Computed values

Compound  Symmetry  Method  Vacuum level difference across the freestanding monolayer [eV]
orthorhombic GeSe  Cmcm, orthorhombic  r2SCAN+D4  0.00